Computed values

At the r2SCAN+D3(BJ) level, a nanosheet of S₄TaW [Pmmn, #59] (1 layer) shows an electronic density of states near the Fermi level (within about 0.2 eV) of 0.357 states/eV per atom.
At the DFT-HSE06 level, the (100) surface of Ag5Se2S [Imm2] (8.8 Å film) (remark: doubtful: it includes the strain energy of another functional's geometry) shows a specific surface energy of 0.18 J/m².
According to DFT (LDA), aluminum replacing indium (site 1 of 4) in GaIn₄P₂Sb₃ [P1, #1] (1 in 16) has a calculated E_LUMO − E_HOMO of 0.000 eV.
At the MGGAC level, Al₃GaInSb₅ [Cm, #8] shows a hole effective mass mh* harmonically averaged over directions of 0.258 m0 and a median energy of optical transitions of 4.278 eV.
According to DFT-PBEsol, a neutral nickel-on-zinc antisite in NiRhZn₂ [P4/mmm, #123] (32-atom cell, from the pure elements) has a formation energy of 1.15 eV.
At the AM05 level, a neutral In vacancy in InGaP2 [R-3m] (32-atom cell) (remark: doubtful) shows a total spin magnetic moment of the cell of 0.409 μB and a maximum spin magnetic moment on a single atom of 0.040 μB.
According to vdW-DF3-opt2, CoCuNiTi [Pmmm, #47] has an electronic density of states near the Fermi level (within about 0.4 eV) of 0.446 states/eV per atom.
According to PBEsol+D3(BJ), the (010) surface of strontium iodide (SrI₂) [Pbca, #61] (22.7 Å film) (remark: doubtful: it includes the strain energy of another functional's geometry) has a specific surface energy of 0.38 J/m².
According to AM05, a neutral zinc-on-antimony antisite (4-fold site) in Ca₃Cu₂Sb₄Zn₂ [P3̄m1, #164] (44-atom cell, from the pure elements) (remark: doubtful: it includes the strain energy of another functional's geometry) has a formation energy of 1.62 eV.
According to rVV10, Pt₂S₃Se₃Ta [P3m1, #156] has an electronic density of states near the Fermi level (within about 0.4 eV) of 0.292 states/eV per atom.
At the vdW-DF2 level, a (110) film of TiAuZn2 (about 9 Å thick) shows an electronic density of states near the Fermi level (within about 0.2 eV) of 0.673 states/eV per atom.
At the DFT-PBEsol level, Au substituting for Zn in ZnNiGaO4 [Imma] (1 in 4) shows an electronic density of states near the Fermi level (within about 0.4 eV) of 0.303 states/eV per atom, a spin polarisation in the vicinity of the Fermi level of 53.21 %, a total spin magnetic moment of the cell of 2.915 μB and a maximum spin magnetic moment on a single atom of 0.660 μB.
According to PBEsol+DMFT, Al substituting for Zn in Cs2MnZnF6 [Fm-3m] (1 in 4) has a max. long-lived d moment (PM state) of 4.928 μB and a maximum equal-time d-shell moment of 4.935 μB.
At the DFT-PBEsol level, a neutral Al vacancy in Sc2FeAl4Si2 [I4/mmm] (36-atom cell, from the pure elements) (remark: doubtful: it relaxed to a cell whose proportions differ from the given one's by over 8%) shows a formation energy of 2.37 eV.
At the DFT-HSE06 level, zinc replacing aluminum (8-fold site) in Al₄Co₂Sc₃ [P6̄, #174] (1 in 12) (remark: doubtful: the cells may be in different spin or electronic states, so their differences needn't come from the stated change) shows an electronic density of states near the Fermi level (within about 0.4 eV) of 0.309 states/eV per atom, a spin polarisation in the vicinity of the Fermi level of -6.22 %, a total spin magnetic moment of the cell of 4.322 μB and a maximum spin magnetic moment on a single atom of 1.689 μB.
At the WC level, BeRu₈Sn₁₅ [Imm2, #44] shows an electronic density of states near the Fermi level (within about 0.4 eV) of 0.648 states/eV per atom.